Relaxed structures from a DFT study of interstitial Ti in Mg3CdTe4 (P-43m)

They can include metastable forms and reference structures, such as a clean host or a free molecule. Learned potentials proposed many of the starting structures, and made any amorphous part.

A periodic cell (Cd6Mg18Te24Ti, charge -1, atomic moments summing to 2 μB), relaxed in r2SCAN+rVV10:
49
Lattice="6.4584 -6.4584 6.4584 6.4584 -6.4584 -6.4584 6.4584 12.9167 0" pbc="T T T"
Te 11.462 4.953 -4.982
Te 8.146 1.623 -4.782
Te 8.028 -4.849 -4.496
Mg 12.828 3.278 -3.301
Mg 9.794 6.299 -3.298
Mg 12.869 -3.241 -3.235
Mg 9.729 -0.053 -3.23
Mg 6.516 3.242 -3.23
Mg 9.695 -6.479 -3.083
Mg 6.349 -3.171 -3.123
Te 17.472 1.809 -1.806
Te 11.339 -4.852 -1.565
Te 14.543 -1.736 -1.592
Te 8.121 -1.649 -1.608
Te 4.93 1.639 -1.624
Te 11.302 1.6 -1.632
Te 14.531 4.736 -1.595
Te 8.133 4.802 -1.609
Te 11.263 7.999 -1.62
Te 8.093 10.969 -1.56
Mg 9.704 -3.263 0.009
Cd 6.572 0.036 0.005
Cd 12.943 -0.036 -0.008
Ti 2.94 0.087 -0.037
Mg 3.044 3.063 -0.019
Mg 9.723 3.195 0.013
Cd 6.429 6.392 0.012
Cd 12.934 6.415 -0.034
Cd 12.917 -6.477 0.115
Mg 16.248 -3.183 0.123
Mg 16.114 3.242 0.123
Mg 9.683 9.477 0.071
Te 8.035 -4.801 1.598
Te 4.77 -1.585 1.562
Te 4.748 4.722 1.575
Te 11.188 -8.01 1.749
Te 11.279 -1.652 1.662
Te 14.57 1.529 1.673
Te 8.13 1.643 1.692
Te 11.322 4.78 1.659
Te 8.02 7.981 1.705
Mg 6.385 -3.16 3.164
Mg 12.905 3.101 3.229
Mg 9.64 6.341 3.241
Mg 9.688 -0.028 3.283
Mg 9.488 -6.388 3.407
Te 8.022 -1.613 4.836
Te 11.253 1.592 4.872
Cd 7.206 -5.282 5.286

A periodic cell (Cd6Mg18Te24Ti, charge +3, atomic moments summing to 0.9 μB), relaxed in r2SCAN+rVV10:
49
Lattice="6.4584 -6.4584 6.4584 6.4584 -6.4584 -6.4584 6.4584 12.9167 0" pbc="T T T"
Cd 12.739 6.136 -6.178
Te 8.091 -4.858 -5.014
Te 8.027 1.527 -4.775
Te 11.394 -1.54 -4.63
Te 11.158 4.618 -4.633
Mg 9.655 -6.445 -3.199
Mg 6.481 -3.328 -3.198
Mg 12.973 -3.243 -3.101
Mg 9.652 0 -3.11
Mg 12.952 3.117 -3.109
Mg 9.612 6.379 -3.11
Te 8.124 -8.109 -1.599
Te 11.255 -4.861 -1.596
Te 8.048 -1.712 -1.592
Te 14.623 -1.618 -1.558
Te 4.567 1.572 -1.628
Te 8.006 4.702 -1.578
Te 11.311 8.018 -1.606
Te 11.277 1.586 -1.533
Mg 9.659 9.636 -0.062
Cd 12.923 -6.507 -0.029
Mg 16.085 -3.347 0.033
Cd 6.435 -0.04 0.003
Mg 16.138 3.132 -0.016
Cd 6.506 6.452 0.033
Mg 9.69 -3.247 0.063
Cd 12.94 -0.029 0.054
Mg 9.625 3.14 0.051
Cd 12.865 6.332 0.052
Mg 3.445 3.418 0.214
Te 11.403 -8.29 1.529
Te 4.661 -1.574 1.545
Te 11.273 -1.666 1.644
Te 8.008 1.557 1.69
Te 14.598 1.593 1.689
Te 11.249 4.737 1.654
Te 8.144 8.101 1.664
Te 8.063 -4.894 1.805
Mg 9.841 -6.697 2.997
Mg 6.323 -3.059 3.018
Mg 12.843 -3.275 3.214
Mg 9.71 -0.042 3.209
Mg 12.865 3.15 3.214
Mg 9.708 6.393 3.202
Te 8.048 -7.957 4.791
Te 5.082 -4.906 4.83
Te 8.115 -1.865 4.832
Ti 8.007 -4.913 4.866
Te 11.271 1.567 4.868

A periodic cell (Cd6Mg18Te24Ti, charge +4), relaxed in HSE06:
49
Lattice="6.4584 -6.4584 6.4584 6.4584 -6.4584 -6.4584 6.4584 12.9167 0" pbc="T T T"
Te 8.157 -4.755 -4.76
Te 11.175 -1.73 -4.776
Te 11.253 4.813 -4.762
Ti 9.671 -3.24 -3.254
Mg 9.684 0.252 -3.251
Mg 9.668 -6.725 -3.23
Mg 6.165 -3.269 -3.23
Mg 12.9 3.222 -3.227
Mg 9.629 6.443 -3.229
Te 11.202 -4.743 -1.754
Te 8.15 -1.724 -1.757
Te 4.825 1.58 -1.728
Te 11.262 -11.244 -1.629
Te 14.582 -1.593 -1.608
Te 11.309 1.64 -1.611
Te 8.088 4.758 -1.63
Te 14.502 4.789 -1.604
Te 11.224 8.024 -1.596
Te 8.109 11.229 -1.628
Mg 3.203 3.211 -0.272
Cd 6.755 6.747 -0.287
Mg 16.157 -3.188 0.009
Cd 12.947 0.023 -0.004
Mg 16.051 3.153 0
Mg 9.755 3.27 -0.007
Cd 12.867 6.406 0.003
Mg 9.641 9.622 0.012
Mg 9.674 -3.235 0.214
Cd 13.142 -6.736 0.258
Cd 6.197 0.254 0.254
Te 11.172 -8.098 1.593
Te 8.045 -4.873 1.614
Te 14.491 -4.756 1.596
Te 4.841 -1.718 1.599
Te 11.301 -1.598 1.617
Te 8.171 1.611 1.589
Te 14.516 1.611 1.669
Te 11.285 4.817 1.664
Te 8.09 8.083 1.702
Mg 9.594 -6.487 3.216
Mg 6.456 -3.299 3.214
Mg 12.878 -3.178 3.221
Mg 9.742 0.003 3.223
Mg 12.894 3.211 3.219
Mg 6.72 3.257 3.205
Mg 9.723 6.451 3.225
Te 8.049 -1.604 4.732
Te 11.234 1.652 4.841
Cd 12.602 6.143 6.169

A periodic cell (Cd6Mg18Te24Ti, charge +3, net moment 1 μB), relaxed in HSE06 with forces of up to 0.15 eV/Å left:
49
Lattice="6.4584 -6.4584 6.4584 6.4584 -6.4584 -6.4584 6.4584 12.9167 0" pbc="T T T"
Te 8.125 -4.79 -4.804
Te 11.211 -1.694 -4.815
Te 11.256 4.814 -4.781
Mg 9.669 -6.661 -3.23
Mg 6.244 -3.265 -3.229
Ti 9.671 -3.242 -3.248
Mg 9.679 0.185 -3.244
Mg 12.899 3.221 -3.228
Mg 9.639 6.448 -3.232
Te 11.235 -4.783 -1.697
Te 8.116 -1.69 -1.699
Te 4.828 1.584 -1.713
Te 11.261 -11.255 -1.632
Te 14.573 -1.606 -1.619
Te 11.296 1.64 -1.618
Te 8.09 4.771 -1.634
Te 14.511 4.791 -1.614
Te 11.232 8.037 -1.61
Te 8.1 11.237 -1.631
Mg 3.206 3.213 -0.229
Cd 6.668 6.66 -0.211
Mg 16.146 -3.2 0.004
Cd 12.936 0.013 -0.011
Mg 16.069 3.17 0.002
Mg 9.736 3.257 -0.002
Cd 12.875 6.418 -0.004
Mg 9.652 9.633 0.006
Cd 13.06 -6.654 0.179
Mg 9.675 -3.236 0.184
Cd 6.281 0.169 0.174
Te 11.194 -8.102 1.606
Te 8.05 -4.869 1.625
Te 14.5 -4.774 1.605
Te 4.835 -1.702 1.605
Te 11.296 -1.603 1.626
Te 8.147 1.618 1.602
Te 14.518 1.612 1.656
Te 11.283 4.819 1.653
Te 8.086 8.081 1.682
Mg 9.614 -6.487 3.218
Mg 6.451 -3.285 3.215
Mg 12.885 -3.192 3.22
Mg 9.723 0.004 3.221
Mg 6.641 3.248 3.214
Mg 12.895 3.213 3.216
Mg 9.711 6.447 3.225
Te 8.05 -1.608 4.747
Te 11.242 1.647 4.835
Cd 12.687 6.23 6.246

A periodic cell (Cd6Mg18Te24Ti, charge +2, net moment 2 μB), relaxed in HSE06:
49
Lattice="6.4584 -6.4584 6.4584 6.4584 -6.4584 -6.4584 6.4584 12.9167 0" pbc="T T T"
Te 8.232 -4.844 -4.867
Te 8.07 1.634 -4.815
Te 11.34 4.87 -4.796
Mg 6.444 -3.282 -3.288
Mg 9.729 -0.011 -3.305
Mg 6.453 3.241 -3.196
Mg 12.872 3.174 -3.221
Mg 9.721 6.483 -3.211
Mg 13.07 -3.039 -3.051
Mg 9.482 -6.598 -3.05
Te 11.295 -4.837 -1.789
Te 8.222 -1.776 -1.778
Te 8.113 4.821 -1.664
Te 11.32 -11.228 -1.625
Te 4.852 -4.799 -1.6
Te 11.241 1.578 -1.618
Te 14.661 -1.527 -1.506
Te 4.826 1.629 -1.485
Te 14.444 4.709 -1.509
Cd 6.65 -0.214 -0.224
Mg 3.065 3.41 -0.152
Cd 6.523 6.463 -0.056
Cd 12.907 -6.435 0.003
Mg 9.722 -3.285 0.002
Mg 9.647 3.224 -0.027
Mg 9.655 9.708 -0.017
Mg 16.201 -3.219 0.077
Cd 12.904 0.034 0.07
Mg 16.162 3.198 0.069
Cd 12.85 6.435 0.071
Te 11.296 -8.053 1.648
Te 8.093 -4.825 1.633
Te 11.258 -1.66 1.641
Te 4.792 -1.459 1.603
Ti 4.864 1.593 1.58
Te 7.912 1.636 1.603
Te 4.875 4.688 1.586
Te 8.093 8.094 1.636
Te 14.549 1.635 1.688
Te 11.217 4.778 1.661
Mg 6.423 -3.205 3.162
Mg 9.683 0.047 3.179
Mg 12.878 3.207 3.245
Mg 9.728 6.509 3.236
Mg 9.668 -6.454 3.262
Te 7.994 -1.527 4.701
Te 14.544 4.809 4.796
Te 11.248 1.61 4.852
Cd 12.931 6.432 6.397

A periodic cell (Cd6Mg18Te24Ti, charge +1, net moment 3 μB), relaxed in HSE06:
49
Lattice="6.4584 -6.4584 6.4584 6.4584 -6.4584 -6.4584 6.4584 12.9167 0" pbc="T T T"
Te 8.196 -4.834 -4.849
Te 8.083 1.631 -4.827
Te 11.334 4.855 -4.803
Mg 6.464 -3.261 -3.277
Mg 9.713 -0.026 -3.291
Mg 6.459 3.232 -3.214
Mg 12.891 3.186 -3.221
Mg 9.716 6.474 -3.223
Mg 9.542 -6.585 -3.101
Mg 13.055 -3.097 -3.105
Te 11.283 -4.825 -1.753
Te 8.156 -1.705 -1.711
Te 8.113 4.822 -1.667
Te 11.319 -11.246 -1.617
Te 4.849 -4.808 -1.623
Te 11.249 1.588 -1.633
Te 4.8 1.657 -1.574
Te 14.623 -1.55 -1.529
Te 14.467 4.742 -1.534
Cd 6.572 -0.138 -0.137
Mg 3.11 3.361 -0.131
Cd 12.887 -6.419 -0.013
Mg 9.71 -3.266 -0.015
Cd 0.04 -0.009 -0.03
Mg 9.662 3.228 -0.024
Cd 6.494 6.435 -0.031
Mg 9.659 9.689 -0.018
Mg 16.189 -3.221 0.056
Cd 12.896 0.034 0.058
Mg 16.159 3.208 0.051
Cd 12.858 6.449 0.058
Te 11.296 -8.065 1.638
Te 8.094 -4.824 1.624
Te 11.265 -1.657 1.636
Te 4.762 -1.567 1.635
Ti 4.883 1.569 1.563
Te 8.018 1.664 1.635
Te 4.861 4.723 1.602
Te 8.09 8.081 1.638
Te 14.546 1.641 1.681
Te 11.229 4.797 1.663
Mg 9.676 -6.455 3.245
Mg 6.434 -3.213 3.18
Mg 9.686 0.029 3.195
Mg 12.882 3.217 3.246
Mg 9.714 6.498 3.252
Te 8.011 -1.55 4.74
Te 11.261 1.613 4.849
Te 14.547 4.811 4.797

A periodic cell (Cd6Mg18Te24Ti, net moment 2 μB), relaxed in HSE06:
49
Lattice="6.4584 -6.4584 6.4584 6.4584 -6.4584 -6.4584 6.4584 12.9167 0" pbc="T T T"
Te 11.466 4.969 -4.997
Te 8.138 1.624 -4.748
Te 8.174 -4.844 -4.5
Mg 12.799 3.28 -3.315
Mg 9.778 6.278 -3.305
Mg 6.351 -3.203 -3.161
Mg 12.87 -3.231 -3.232
Mg 9.749 -0.052 -3.225
Mg 6.485 3.236 -3.222
Mg 9.706 -6.512 -2.953
Te 17.466 1.844 -1.832
Te 8.133 -1.689 -1.639
Te 14.532 -1.734 -1.578
Te 4.881 1.57 -1.558
Te 11.307 1.599 -1.626
Te 14.503 4.706 -1.574
Te 8.114 4.78 -1.611
Te 11.287 7.973 -1.642
Te 8.188 10.979 -1.606
Te 11.362 -4.844 -1.536
Ti 2.909 0.077 -0.062
Mg 9.714 -3.26 0.023
Cd 6.678 0.019 -0.004
Cd 12.943 -0.027 0.005
Mg 3.028 3.147 -0.04
Mg 9.728 3.197 0.006
Cd 6.437 6.39 0.002
Cd 12.923 6.397 -0.01
Cd 12.95 -6.461 0.128
Mg 16.234 -3.173 0.141
Mg 16.097 3.227 0.141
Mg 9.692 9.407 0.058
Te 4.722 -1.525 1.521
Te 8.007 -4.779 1.607
Te 4.759 4.731 1.567
Te 11.218 -8.025 1.72
Te 11.277 -1.653 1.67
Te 14.554 1.539 1.704
Te 8.142 1.652 1.701
Te 11.298 4.79 1.674
Te 8.009 7.99 1.704
Mg 6.352 -3.12 3.134
Mg 12.865 3.115 3.237
Mg 9.613 6.344 3.249
Mg 9.494 -6.404 3.317
Mg 9.707 -0.015 3.285
Te 7.998 -1.603 4.802
Te 11.248 1.604 4.897
Cd 7.161 -5.279 5.28

A periodic cell (Cd6Mg18Te24Ti, charge -1, net moment 3 μB), relaxed in HSE06:
49
Lattice="6.4584 -6.4584 6.4584 6.4584 -6.4584 -6.4584 6.4584 12.9167 0" pbc="T T T"
Te 11.479 4.929 -4.99
Te 11.185 -1.719 -4.843
Te 8.168 1.618 -4.82
Te 8.108 -4.862 -4.539
Mg 6.608 3.312 -3.301
Mg 12.824 3.259 -3.303
Mg 9.824 6.301 -3.315
Mg 12.864 -3.248 -3.227
Mg 9.675 -0.048 -3.184
Mg 6.434 -3.17 -3.123
Mg 9.661 -6.504 -3.013
Te 4.865 1.792 -1.797
Te 17.539 1.733 -1.743
Te 14.537 -1.744 -1.581
Te 11.282 1.612 -1.629
Te 14.511 4.689 -1.563
Te 8.162 4.828 -1.598
Te 11.303 7.992 -1.648
Te 8.216 11.001 -1.554
Te 11.294 -4.819 -1.549
Te 8.009 -1.538 -1.522
Ti 3.191 0.122 -0.065
Mg 9.644 -3.201 -0.001
Cd 12.936 -0.014 -0.023
Cd 6.257 0.106 0.045
Mg 3.072 3.127 -0.043
Mg 9.689 3.17 0.037
Cd 6.394 6.361 0.009
Cd 12.893 6.366 -0.017
Cd 12.892 -6.448 0.098
Mg 16.274 -3.194 0.097
Mg 16.148 3.217 0.122
Mg 9.671 9.376 0.079
Te 8.008 -4.81 1.566
Te 11.281 -1.629 1.637
Te 11.234 -8.035 1.74
Te 4.64 -1.71 1.674
Te 14.582 1.527 1.672
Te 8.043 1.608 1.655
Te 11.309 4.739 1.696
Te 7.994 7.93 1.718
Mg 6.414 -3.202 3.204
Mg 9.664 -0.014 3.244
Mg 9.52 -6.365 3.324
Mg 12.968 3.121 3.265
Mg 9.648 6.332 3.268
Te 8.008 -1.583 4.829
Te 11.27 1.585 4.842
Cd 7.31 -5.318 5.31

A periodic cell (Cd6Mg18Te24Ti, charge -2, net moment 2 μB), relaxed in HSE06:
49
Lattice="6.4584 -6.4584 6.4584 6.4584 -6.4584 -6.4584 6.4584 12.9167 0" pbc="T T T"
Cd 13.828 5.262 -5.352
Te 7.929 -4.655 -4.872
Te 11.29 -1.553 -4.785
Te 11.134 4.691 -4.697
Mg 9.673 -6.477 -3.428
Mg 12.945 -3.138 -3.162
Mg 9.557 -0.06 -3.194
Mg 12.882 3.133 -3.165
Mg 9.642 6.496 -3.229
Mg 6.46 -3.079 -3.123
Te 4.629 1.535 -1.988
Te 8.107 -8.108 -1.678
Te 11.258 -4.826 -1.69
Te 8.021 4.79 -1.683
Te 11.172 8.167 -1.651
Te 14.604 -1.573 -1.608
Te 11.226 1.566 -1.608
Te 7.902 -1.404 -1.516
Cd 12.965 -6.493 -0.157
Mg 9.585 -3.108 -0.209
Mg 16.247 3.094 -0.204
Cd 12.862 6.486 -0.147
Mg 16.149 -3.269 -0.042
Cd 12.914 -0.005 0.025
Mg 9.675 3.255 -0.038
Cd 6.462 6.456 -0.001
Ti 3.225 0 0.082
Mg 3.378 3.126 0.075
Mg 9.535 9.79 0.079
Cd 5.527 1.198 1.127
Te 11.374 -8.198 1.407
Te 7.996 -4.723 1.411
Te 14.538 -4.86 1.555
Te 4.984 -1.808 1.589
Te 11.26 -1.669 1.567
Te 14.568 1.659 1.569
Te 11.286 4.851 1.559
Te 8.087 8.008 1.677
Te 8.232 1.757 1.765
Mg 9.691 -6.457 2.668
Mg 12.873 -3.296 3.148
Mg 12.958 3.291 3.148
Mg 9.734 -0.041 3.228
Mg 6.455 -3.383 3.337
Mg 9.817 6.512 3.269
Te 8.291 -8 4.466
Te 8.203 -1.714 4.805
Te 11.356 1.661 4.778
Te 11.476 7.854 4.945

A periodic cell (Cd6Mg18Te24Ti, charge -4), relaxed in HSE06 with forces of up to 0.10 eV/Å left:
49
Lattice="6.4584 -6.4584 6.4584 6.4584 -6.4584 -6.4584 6.4584 12.9167 0" pbc="T T T"
Te 10.955 -1.167 -5.036
Te 11.325 4.823 -4.9
Te 7.86 -4.785 -4.767
Ti 10.241 -3.565 -3.737
Mg 9.932 -6.427 -3.43
Mg 9.661 6.428 -3.374
Mg 6.309 -3.199 -3.197
Mg 9.643 0.235 -3.158
Mg 12.893 3.273 -3.192
Te 8.336 -1.87 -1.907
Te 4.963 1.476 -1.883
Te 8.104 4.798 -1.868
Te 8.198 -8.013 -1.762
Te 11.191 8.022 -1.651
Te 14.52 -1.695 -1.582
Te 11.227 1.832 -1.508
Te 11.259 -4.728 -1.391
Cd 13.009 -6.55 -0.142
Cd 6.529 -6.461 -0.109
Mg 16.225 -3.29 -0.084
Cd 12.859 0.017 -0.078
Mg 3.44 3.071 -0.096
Mg 16.139 3.197 -0.128
Mg 9.647 -3.152 0.136
Mg 9.659 9.625 0.055
Mg 9.405 3.4 0.247
Cd 7.374 5.339 1.025
Cd 5.356 1.271 1.169
Te 11.259 -8.126 1.504
Te 14.52 -4.809 1.507
Te 4.947 -1.807 1.497
Te 8.336 1.18 1.451
Te 8.039 -4.847 1.64
Te 14.535 1.68 1.552
Te 11.411 4.856 1.603
Te 11.3 -1.562 1.665
Te 8.005 8.176 1.657
Mg 6.719 3.207 2.794
Mg 9.713 -6.48 3.109
Mg 12.92 -3.25 3.088
Mg 9.517 6.308 3.07
Mg 6.372 -3.308 3.242
Mg 12.86 3.168 3.249
Mg 9.815 0.043 3.395
Te 8.167 -8.145 4.747
Te 8.151 -1.796 4.77
Te 11.205 7.943 4.757
Te 11.463 1.574 4.945
Cd 6.538 -6.5 6.36

A periodic cell (Cd6Mg18Te24Ti, charge -3, net moment 3 μB), relaxed in HSE06:
49
Lattice="6.4584 -6.4584 6.4584 6.4584 -6.4584 -6.4584 6.4584 12.9167 0" pbc="T T T"
Te 7.947 -4.858 -4.867
Te 11.311 4.796 -4.868
Te 8.109 1.61 -4.845
Ti 10.221 -3.352 -3.56
Mg 9.83 -6.445 -3.349
Mg 9.673 6.44 -3.346
Mg 6.374 -3.262 -3.248
Mg 9.748 0.026 -3.212
Mg 12.909 3.228 -3.209
Te 8.113 4.791 -1.85
Te 8.238 -1.83 -1.826
Te 4.923 1.502 -1.793
Te 8.128 -8.028 -1.721
Te 11.21 8.06 -1.655
Te 11.254 1.707 -1.573
Te 11.343 -4.919 -1.469
Te 14.599 -1.681 -1.491
Cd 6.483 -6.451 -0.06
Mg 16.259 -3.369 -0.052
Mg 3.307 3.062 -0.136
Mg 16.131 3.211 -0.127
Cd 13.096 -6.624 0.025
Mg 3.2 -3.191 -0.005
Mg 9.739 -3.233 0.001
Cd 12.892 0.003 -0.023
Mg 9.492 3.325 0.126
Cd 7.459 5.367 0.994
Cd 5.372 1.33 1.218
Te 4.495 5.211 1.175
Te 4.895 -1.648 1.485
Te 11.249 -8.146 1.556
Te 8.056 -4.801 1.593
Te 11.27 -1.607 1.63
Te 8.273 1.336 1.575
Te 14.556 1.684 1.57
Te 11.372 4.826 1.592
Te 8.059 8.214 1.606
Mg 6.747 3.403 2.901
Mg 9.687 -6.438 3.129
Mg 12.896 -3.253 3.129
Mg 9.495 6.309 3.064
Mg 6.349 -3.242 3.153
Mg 12.853 3.165 3.239
Mg 9.813 0.024 3.385
Te 8.106 -8.09 4.726
Te 8.094 -1.776 4.731
Te 11.186 8.006 4.694
Te 11.487 1.535 4.926
Cd 12.84 6.399 6.314

A periodic cell (Cd6Mg18Te24Ti, net moment 4 μB), relaxed in HSE06:
49
Lattice="6.4584 -6.4584 6.4584 6.4584 -6.4584 -6.4584 6.4584 12.9167 0" pbc="T T T"
Te 11.391 4.925 -4.936
Te 11.265 -1.64 -4.84
Te 8.148 1.654 -4.811
Te 8.185 -4.747 -4.563
Mg 12.896 3.274 -3.284
Mg 9.744 6.423 -3.276
Mg 9.703 -0.006 -3.214
Mg 6.419 -3.148 -3.141
Mg 9.738 -6.445 -3.045
Te 4.851 1.692 -1.667
Te 11.293 1.658 -1.657
Te 17.614 1.698 -1.71
Te 8.17 11.003 -1.736
Te 14.547 -1.672 -1.635
Te 8.088 -1.591 -1.577
Te 8.117 4.837 -1.645
Te 14.546 4.781 -1.607
Te 11.341 8.021 -1.639
Te 11.348 -4.794 -1.549
Ti 2.969 0.022 -0.062
Mg 9.672 -3.232 0.025
Mg 16.203 -3.186 0.019
Cd 6.416 0.038 0.002
Cd 12.912 -0.011 -0.05
Mg 3.181 3.2 0.018
Mg 9.671 3.207 -0.01
Cd 6.442 6.437 -0.018
Cd 12.936 6.407 0.022
Mg 9.73 9.531 -0.003
Cd 12.961 -6.453 0.054
Mg 16.134 3.236 0.056
Te 8.079 -4.839 1.646
Te 4.754 -1.63 1.649
Te 11.273 -1.617 1.628
Te 8.071 1.629 1.641
Te 14.553 1.57 1.614
Te 11.262 4.799 1.637
Te 8.055 8.062 1.634
Te 11.284 -8.062 1.658
Mg 12.971 -3.173 3.174
Mg 9.657 -0.018 3.234
Mg 12.853 3.112 3.156
Mg 6.44 3.234 3.216
Mg 9.637 6.423 3.212
Mg 9.643 -6.465 3.278
Mg 6.47 -3.263 3.257
Te 8.071 -1.646 4.836
Te 11.249 1.605 4.828
Cd 6.55 -6.262 6.234

A periodic cell (Cd6Mg18Te24Ti, charge -1, net moment 1 μB), relaxed in HSE06:
49
Lattice="6.4584 -6.4584 6.4584 6.4584 -6.4584 -6.4584 6.4584 12.9167 0" pbc="T T T"
Te 11.476 4.887 -4.997
Te 11.189 -1.715 -4.81
Te 8.145 1.576 -4.784
Te 8.007 -5.037 -4.552
Mg 12.85 3.244 -3.303
Mg 9.797 6.244 -3.34
Mg 9.767 -6.585 -3.109
Mg 6.549 -3.157 -3.051
Mg 12.97 -3.11 -3.102
Mg 9.597 -0.137 -3.1
Te 4.853 1.452 -1.894
Te 11.282 1.594 -1.656
Te 8.083 4.776 -1.651
Te 11.325 7.932 -1.717
Te 11.344 -4.846 -1.594
Te 14.575 4.669 -1.593
Te 8.254 11.105 -1.579
Te 14.603 -1.625 -1.476
Te 7.946 -1.501 -1.409
Mg 9.617 -3.212 -0.1
Cd 12.948 6.367 -0.055
Ti 3.192 0.253 0.012
Mg 3.154 3.07 -0.039
Mg 16.174 3.108 0.042
Mg 9.701 3.196 -0.036
Cd 6.379 6.339 -0.001
Mg 9.63 9.271 -0.026
Cd 12.949 -6.472 0.054
Mg 16.253 -3.243 0.135
Cd 12.897 0.042 0.054
Cd 5.495 1.258 1.163
Te 4.604 -1.791 1.436
Te 11.362 -8.222 1.603
Te 8.047 -4.848 1.573
Te 11.253 -1.665 1.611
Te 11.334 4.744 1.632
Te 14.586 1.565 1.717
Te 7.988 7.895 1.696
Te 8.181 1.755 1.773
Mg 6.406 -3.109 3.046
Mg 9.636 -6.594 3.063
Mg 12.931 -3.239 3.166
Mg 9.696 -0.038 3.248
Mg 9.685 6.314 3.216
Mg 12.945 3.182 3.281
Te 4.714 -4.716 4.587
Te 8.055 -1.653 4.797
Te 11.279 1.592 4.846
Cd 7.348 -5.26 5.28

A periodic cell (Cd6Mg18Te24Ti, charge +4), relaxed in DD-RSH-CAM:
49
Lattice="6.4584 -6.4584 6.4584 6.4584 -6.4584 -6.4584 6.4584 12.9167 0" pbc="T T T"
Te 8.162 -4.75 -4.755
Te 11.17 -1.735 -4.771
Te 11.25 4.808 -4.759
Ti 9.67 -3.24 -3.254
Mg 9.668 -6.732 -3.23
Mg 6.158 -3.27 -3.229
Mg 9.684 0.259 -3.249
Mg 12.901 3.223 -3.227
Mg 9.629 6.441 -3.23
Te 11.199 -4.738 -1.759
Te 8.154 -1.728 -1.76
Te 4.822 1.583 -1.733
Te 11.258 -11.24 -1.633
Te 14.588 -1.596 -1.611
Te 11.305 1.646 -1.613
Te 8.092 4.754 -1.634
Te 14.506 4.783 -1.607
Te 11.217 8.026 -1.598
Te 8.112 11.225 -1.632
Mg 3.203 3.211 -0.278
Cd 6.754 6.746 -0.286
Mg 16.157 -3.189 0.01
Cd 12.947 0.023 -0.003
Mg 16.052 3.153 0
Mg 9.754 3.27 -0.006
Cd 12.867 6.405 0.005
Mg 9.641 9.623 0.013
Mg 9.674 -3.235 0.221
Cd 6.202 0.25 0.248
Cd 13.138 -6.732 0.253
Te 11.169 -8.101 1.596
Te 8.049 -4.87 1.621
Te 14.493 -4.753 1.599
Te 4.838 -1.722 1.601
Te 11.297 -1.601 1.623
Te 8.175 1.614 1.591
Te 14.522 1.616 1.674
Te 11.28 4.813 1.669
Te 8.093 8.088 1.704
Mg 9.595 -6.489 3.217
Mg 6.454 -3.299 3.215
Mg 12.88 -3.178 3.221
Mg 9.742 0.005 3.224
Mg 12.895 3.211 3.219
Mg 6.727 3.257 3.205
Mg 9.721 6.453 3.224
Te 8.052 -1.607 4.727
Te 11.23 1.657 4.837
Cd 12.603 6.144 6.17

A periodic cell (Cd6Mg18Te24Ti, charge +3, net moment 1 μB), relaxed in DD-RSH-CAM with forces of up to 0.12 eV/Å left:
49
Lattice="6.4584 -6.4584 6.4584 6.4584 -6.4584 -6.4584 6.4584 12.9167 0" pbc="T T T"
Te 8.122 -4.795 -4.807
Te 11.214 -1.689 -4.818
Te 11.252 4.81 -4.778
Mg 9.669 -6.671 -3.231
Mg 6.237 -3.266 -3.229
Ti 9.671 -3.241 -3.248
Mg 9.679 0.195 -3.243
Mg 12.899 3.221 -3.23
Mg 9.639 6.447 -3.234
Te 11.238 -4.788 -1.695
Te 8.113 -1.686 -1.696
Te 4.825 1.59 -1.716
Te 11.255 -11.252 -1.636
Te 14.579 -1.61 -1.621
Te 11.294 1.646 -1.62
Te 8.094 4.768 -1.638
Te 14.514 4.785 -1.616
Te 11.225 8.04 -1.612
Te 8.103 11.232 -1.636
Mg 3.206 3.212 -0.231
Cd 6.669 6.661 -0.213
Mg 16.147 -3.201 0.005
Cd 12.937 0.013 -0.01
Mg 16.07 3.169 0.002
Mg 9.735 3.258 -0.001
Cd 12.874 6.417 -0.003
Mg 9.652 9.635 0.006
Cd 13.06 -6.654 0.178
Mg 9.675 -3.237 0.187
Cd 6.283 0.17 0.172
Te 11.19 -8.106 1.609
Te 8.054 -4.866 1.63
Te 14.502 -4.77 1.607
Te 4.833 -1.706 1.607
Te 11.293 -1.607 1.631
Te 8.151 1.622 1.605
Te 14.523 1.616 1.66
Te 11.278 4.815 1.658
Te 8.09 8.086 1.685
Mg 9.615 -6.487 3.218
Mg 6.45 -3.285 3.216
Mg 12.887 -3.192 3.22
Mg 9.723 0.005 3.222
Mg 6.647 3.249 3.214
Mg 12.896 3.213 3.215
Mg 9.71 6.448 3.223
Te 8.055 -1.613 4.743
Te 11.239 1.652 4.83
Cd 12.686 6.228 6.245

A periodic cell (Cd6Mg18Te24Ti, charge +2, net moment 2 μB), relaxed in DD-RSH-CAM:
49
Lattice="6.4584 -6.4584 6.4584 6.4584 -6.4584 -6.4584 6.4584 12.9167 0" pbc="T T T"
Te 8.226 -4.841 -4.865
Te 8.075 1.639 -4.812
Te 11.335 4.865 -4.791
Mg 6.441 -3.281 -3.286
Mg 9.728 -0.008 -3.303
Mg 6.455 3.243 -3.199
Mg 12.872 3.174 -3.221
Mg 9.72 6.482 -3.211
Mg 9.479 -6.603 -3.048
Mg 13.075 -3.035 -3.049
Te 11.292 -4.833 -1.783
Te 8.23 -1.784 -1.787
Te 8.116 4.817 -1.667
Te 11.314 -11.224 -1.629
Te 4.847 -4.796 -1.605
Te 11.238 1.583 -1.621
Te 14.666 -1.528 -1.507
Te 4.821 1.635 -1.496
Te 14.446 4.703 -1.511
Cd 6.657 -0.219 -0.229
Mg 3.06 3.414 -0.156
Cd 6.524 6.467 -0.058
Cd 12.909 -6.436 0.006
Mg 9.72 -3.282 0.005
Mg 9.65 3.227 -0.027
Mg 9.653 9.706 -0.018
Mg 16.201 -3.219 0.078
Cd 12.905 0.035 0.07
Mg 16.161 3.197 0.07
Cd 12.848 6.434 0.072
Te 8.097 -4.823 1.637
Te 11.256 -1.664 1.645
Te 4.788 -1.474 1.608
Ti 4.864 1.592 1.581
Te 7.926 1.642 1.607
Te 4.87 4.693 1.588
Te 8.097 8.099 1.64
Te 11.292 -8.058 1.652
Te 14.553 1.639 1.693
Te 11.214 4.774 1.666
Mg 6.423 -3.209 3.164
Mg 9.686 0.047 3.18
Mg 12.879 3.208 3.245
Mg 9.727 6.509 3.236
Mg 9.667 -6.456 3.26
Te 7.996 -1.528 4.694
Te 11.245 1.616 4.848
Te 14.548 4.805 4.792
Cd 12.927 6.429 6.395
